Calculated properties

[HSE06] Sr4CaO5 [C2/m]: theoretical lowest direct bandgap = 5.00 eV
[HSE06] Ag18Bi5RhSe18 [P1]: theoretical lowest direct bandgap = 0.63 eV